Calculated properties

A surface Mo atom (bonded to 2 O and 10 Mo; 1.1 Å below the surface's top heavy atom; one of 8 alike) of Mo(110) surface with a 1/2 ML (2×1) oxygen overlayer in threefold sites was studied in r2SCAN on r2SCAN+rVV10 geometries, where its ground-state Bader charge of Mo equals 0.61 e and its Bader charge of Mo with the core hole (hole charge included) equals 0.15 e.